[rev-vdW-DF2] loss of one F atom from adsorbed BF₃ to the Ru(0001) surface, leaving BF₂* and F* (remark: not checked against measurements): reaction energy (each species adsorbed separately) = 0.52 eV
[optB88-vdW//r²SCAN+rVV10] Si(110), with one H on each top Si atom, reaction Si-H* + SnCl4 → Si-SnCl3* + HCl, 1.25 nm² cell (remark: not checked against measurements): reaction energy (from the separated reactants to the adsorbed products) = -0.51 eV, reaction energy (from the separated reactants to the separated products) = -0.20 eV, desorption energy of the gaseous product = 0.32 eV
[r²SCAN+rVV10//rev-vdW-DF2] elementary step *SiH₂OC(CH₃)(CHC(CH₃)(O)) → *SiHOC(CH₃)(CHC(CH₃)(O)) + *H on the Si termination of RhSi(011) (structure type MnP, cell axes b < a < c) (remark: not checked against measurements): reaction energy (each species adsorbed separately) = -0.16 eV
[rev-vdW-DF2//r²SCAN+rVV10] fluorinated α-Al₂O₃(0001) with 15.3 F/nm², ligand transfer F* + SiCl2(CH3)2 → Cl* + SiFCl(CH3)2, which hands Cl to a top Al atom (originally bonded to 3 O and 3 F), cell area 1.37 nm² (remark: not checked against measurements; a surface atom is also pulled from its site; the product has a lower form): reaction energy (from the separated reactants to the separated products) = 2.49 eV, desorption energy of the gaseous product = 1.09 eV
[RPBE//rev-vdW-DF2] breakup of surface-bound SiH₂OC(CH₃)(CHC(CH₃)(O)) into surface-bound acac and SiH₂ fragments on the IrSi(011) slab terminated by silicon (bulk cell edges b < a < c), acac: acetylacetonate (remark: not checked against measurements): reaction energy (each species adsorbed separately) = 0.72 eV
[r²SCAN+rVV10] bare TiN(100), reaction HfCl4 → HfCl3* + Cl* at a full inhibitor layer of butanal (bound by butanal → C4H7O* + ½ H2; 5.6 per nm²), less one molecule per cell,, 1.78 nm² cell (remark: not checked against measurements; other bonds change too): reaction energy (from the separated reactants to the adsorbed products) = -1.92 eV
[r²SCAN+rVV10//rev-vdW-DF2] reaction CCHCHCHC* → CHCHCHC* + C* on Ni/Si-terminated NiSi(010) (axes b < a < c) (remark: not checked against measurements; the surface itself rearranges): reaction energy (each species adsorbed separately) = -0.48 eV
[r²SCAN+rVV10//rev-vdW-DF2] reaction MoH2Cp2* → MoHCp2* + H* on Mo(321) (remark: this method puts whole depositions too far uphill): reaction energy (each species adsorbed separately) = -1.23 eV
[optB88-vdW//r²SCAN+rVV10] W(110), with half a layer of O in threefold hollows (2×1), reaction aniline → C6H6N* + H* (by C-H scission, on the surface's metal atoms), 1.13 nm² cell (remark: not checked against measurements): reaction energy (from the separated reactants to the adsorbed products) = -0.61 eV
[rev-vdW-DF2] the reaction TiH(CH3)Cl2* → Ti(CH3)Cl2* + H* on Al-terminated Al3Ti(110) (remark: this method puts whole depositions too far uphill): reaction energy (each species adsorbed separately) = 0.41 eV
[rev-vdW-DF2] the reaction AlH(Me-amd)* → Al(Me-amd)* + H* on Al/Ni-terminated NiAl(110), Me-amd: N,N'-dimethylacetamidinate (remark: this method puts whole depositions too far uphill): reaction energy (each species adsorbed separately) = -0.08 eV
[RPBE//r²SCAN+rVV10] hydrogen-passivated (2×1) reconstruction of the silicon (001) surface, outside the reaction site, reaction SiH2Cl2(g) → SiH2Cl* + Cl* (dissociative adsorption; SiH2Cl goes to the Si atom and Cl to the Sb atom) at the two atoms of one dimer (bare Si and bare Sb), surface supercell of 2.36 nm² (remark: not checked against measurements; other bonds change too; the surface rearranged as it relaxed): reaction energy (from the separated reactants to the product) = 0.60 eV